DFT results

Compound & Space group & Theory & Calculated energy band gap [eV] \\
\hline
Sr2CaMg6 & P6/mmm & r2SCAN meta-GGA & 0.00 \\
RbAcTe$_{2}$O$_{8}$ & C2/m, #12 & r2SCAN meta-GGA & 2.55 \\